According to r2SCAN meta-GGA, the recoil ejection of TiO from the surface of TiN(100) with each replaced N exchanged for 2 O, 5.6 per nm², starting from the bare surface (kick along the outward normal to the group TiO as a whole with ligands that it shared with its neighbours, which has 1 Ti-N, 3 Ti-O and 1 O-Ti bonds to the surface and whose Ti is outermost, 0.71 nm² cell at 0 K) has a mean Bader charge of the N bonded to it (before the kick) of -1.65 e, a mean Bader charge of the O bonded to it (before the kick) of -1.04 e and a mean Bader charge of the Ti bonded to it (before the kick) of 1.92 e.